Simulation summary

Crystal & Symmetry & System & Theory & Remark & Result \\
\hline
Ba2 Hg1 P2 & Ibam & - & DFT-HSE06 & - & calculated band gap 1.1 eV \\
F3 In1 Sn1 & P4mm & gap: HSE06, wavelength: 589, thickness: 500 & r2SCAN with independent particles and HSE06's gap, where absorption reaches 1 per μm & by direct transitions alone, 0.45 eV above the indirect gap & photon energy at which absorption reaches 1 per μm 4.35 eV \\